DFT results

Within r2SCAN meta-GGA, a Zn atom occupying a Ni lattice site in NiSi [Pnma] (remark: not checked against measurements) is found to have a formation energy above that of the most favorable Zn site, at the Ni-rich extreme where the formation energy of a native defect falls to zero of 3.11 eV, a formation energy above that of the most favorable Zn site, at the Si-rich extreme where the formation energy of a native defect falls to zero of 0.00 eV and a ΔE_f relative to the most stable Zn site (midpoint chemical potentials) of 1.00 eV.